DFT-r2SCAN predicts that A15 Mo3Sn (Pm-3n) has a mean atomic volume of 16.6 A^3/atom.

r2SCAN+rVV10 gives Mo4S2Se5Te (P3m1) (on the lattice of Ti4S2Se5Te) a mean nearest-neighbour distance of 2.549 Å and an average of the 6 shortest interatomic distances from the Mo site of 2.569 Å.

N12 gives RhTeS2 (C2/m) (+2.4% biaxial (001) strain at constant perpendicular cell length) a DOS near EF (about ±0.2 eV) of 0.331 states/eV per atom, an average band velocity magnitude at EF of 5.550 10⁵ m/s, an E_strain of 13.13 meV per atom and a half-trace of the in-plane stress tensor (compression negative) of 4.417 GPa.

DFT-r2SCAN gives Cs2Li2SeTe (P4mm) a ΔHf of -1.32 eV/atom.

DFT-HSE06 predicts that La2NiO2 (I4/mmm) has a DOS near EF (about ±0.2 eV) of 0.241 states/eV per atom, a spin polarization near the Fermi level of 8.10 % and a highest spin moment of any atom of 1.026 Bohr magnetons.

optPBE-vdW gives CdYZn4 (P6/mmm) a mean atomic volume of 19.0 A^3/atom.

vdW-DF3-opt2 gives Ta2CSe2 (R-3m) a ΔHf of -0.84 eV/atom.

HSEsol gives Ti8CO (Fm-3m) a longitudinal sound velocity vl (polycrystalline) of 7.853 km/s, a S-wave velocity of the polycrystalline material of 4.373 km/s and a Debye temperature from elastic wave velocities of 599.6 K.

AM05 predicts that CsCl-type InLa has a mean atomic volume of 29.7 A^3/atom.

r2SCAN+rVV10 gives Pd4AuCu (P4/mmm) a mean atomic volume of 14.6 A^3/atom.

DFT-HSE06 predicts that Au3GeS4 (I-42m) has a theoretical bandgap of 0.00 eV.

DFT-HSE06 predicts that NaLi4NBr2 (R-3m) has a theoretical bandgap of 2.55 eV.